formula; space group; system; method; magnetic moment magnitude averaged over atoms [μB]; maximum magnitude of the on-site magnetic moment [μB]
CoSi2; Fm-3m, No. 225; randomly distributed substitutional Co on Si sites, defect site fraction 2.9/100 overall, 4% on Si sites, spin-polarized with FM initial guess; LDA on PBEsol geometries; 0.01; 0.62